Simulation summary

the aqueous cleavage of the Si-O bond of Si(OH)F2-OSiH3 (a cluster model of SiO2) by two HF, 3 further explicit waters, etchant at 1 mol/L, its parts already together, associative path by LC-ωPBE-D3(BJ)/SMD//B3LYP-D4 (remark: this method missed its lab check; a structure keeps a stray imaginary mode) → Gibbs energy ΔG at 25 °C of the third intermediate (an adduct) referenced to infinitely separated reactants 14.5 kJ/mol